Calculated properties

Q: What does r2SCAN give for a (101)-oriented scheelite-type calcium molybdenum oxide surface in I4₁/a, #88 (terminated by O over O, Mo and O, from the bulk band edges)?
A: The electron affinity is 5.53 eV.

Q: What does r²SCAN+rVV10 give for a (110)-oriented ordered Mg₀.₇₅Zn₀.₂₅Te surface in P-43m, #215 (terminated by Mg₂Te₂ over MgZnTe₂, from the bulk band edges)?
A: The electron affinity is 3.46 eV.

Task: estimate the r²SCAN+rVV10 result for the (100) surface of MgCdTe2 in P-4m2 (ending in half a plane of CdTe over MgTe, from the bulk band edges).
Answer: electron affinity 3.91 eV

Task: estimate the r2SCAN result for a (100)-oriented Cu₅Sc₅O₁₃ surface in P1, #1 (terminated by O over Sc, from the bulk band edges).
Answer: electron affinity 6.13 eV

Task: estimate the r2SCAN result for the (100) surface of α-cristobalite GeO2 in P41212 (ending in GeO over O, from the bulk band edges).
Answer: electron affinity 4.85 eV

Q: What does r2SCAN give for a (10-10)-oriented ordered ZnSe₀.₅S₀.₅ surface in P3m1, #156 (terminated by ZnS over ZnSe, from the bulk band edges)?
A: The electron affinity is 3.81 eV.

Task: estimate the HSE06 result for the (01-12) surface of delafossite CuFeO2 in R-3m (ending in O over CuFe, from the bulk band edges).
Answer: electron affinity 3.97 eV

Q: What does HSE06 give for the (310) surface of AgNbO(SeO3)2 in Cmcm (ending in OSe (out of O2Se) over 2 O, half a plane of Ag, Se, 2 O, O (out of O2Se) and Nb2O2, from the bulk band edges)?
A: The electron affinity is 3.37 eV.

Task: estimate the HSE06 result for the (001) surface of tellurite (tellurium(IV) oxide) (terminated by O over Te, from the bulk band edges).
Answer: electron affinity 3.11 eV

Q: What does HSE06 give for a (001)-oriented γ-manganese tetraphosphide surface (terminated by P over P and Mn, from the bulk band edges)?
A: The electron affinity is 4.11 eV.

Task: estimate the HSE06 result for the (110) surface of K2AgBi in Cmcm (ending in K over Bi, from the bulk band edges).
Answer: electron affinity 1.45 eV

Q: What does r2SCAN give for a (100)-oriented Zn₄B₆O₁₂Te surface in I-43m, #217 (terminated by half a layer of B over 2 Zn, from the bulk band edges)?
A: The electron affinity is 2.67 eV.

Task: estimate the r2SCAN result for the (001) surface of Cu2CdSiS4 in I-42m (ending in half a plane of Cu over 2 S, from the bulk band edges).
Answer: electron affinity 3.58 eV

Task: estimate the r²SCAN+rVV10 result for the (011) surface of BaLaAgSe3 in Cmcm (ending in Ag over Se, from the bulk band edges).
Answer: electron affinity 3.76 eV

Task: estimate the r2SCAN result for a (10-10)-oriented CaMn₂P₂ surface in P-3m1, #164 (terminated by MnP over Ca, from the bulk band edges).
Answer: electron affinity 3.98 eV

Q: What does HSE06 give for a (001)-oriented Na₃GaS₃ surface in P2₁/c, #14 (terminated by S over Na, from the bulk band edges)?
A: The electron affinity is 1.81 eV.

Q: What does r2SCAN give for the (110) surface of CaB3O5(OH) in Pna21 (ending in H over O and H, from the bulk band edges)?
A: The electron affinity is 1.10 eV.

Task: estimate the HSE06 result for a (11-20)-oriented CaZn₇O₈ surface in P3m1, #156 (terminated by half a layer of Zn₄O₂ over O, from the bulk band edges).
Answer: electron affinity 3.60 eV

Q: What does r2SCAN give for a (110)-oriented chalcopyrite In₀.₅Ga₀.₅P surface in I-42d, #122 (terminated by P over InGa, from the bulk band edges)?
A: The electron affinity is 3.84 eV.

Task: estimate the r2SCAN result for a (010)-oriented ZnBeSe₂ surface in Pmc2₁, #26 (terminated by Se over Be, from the bulk band edges).
Answer: electron affinity 3.04 eV

Task: estimate the HSE06 result for a (001)-oriented β-Mo₈O₂₃ surface (terminated by half a layer of O over MoO, half a layer of O and 2 O, from the bulk band edges).
Answer: electron affinity 6.19 eV

Task: estimate the r²SCAN+U result for a (01-1)-oriented Fe₇(PO₄)₆ surface in P-1, #2 (terminated by O (out of FeO) over half a layer of O, Fe (out of FeO) and PO₂, from the bulk band edges).
Answer: electron affinity 5.32 eV

Q: What does r2SCAN give for a (100)-oriented rock-salt caesium fluoride surface (terminated by CsF over CsF, from the bulk band edges)?
A: The electron affinity is -0.26 eV.

Task: estimate the HSE06 result for a (001)-oriented silver metasilicate surface in P2₁2₁2₁, #19 (terminated by Ag over O, from the bulk band edges).
Answer: electron affinity 3.88 eV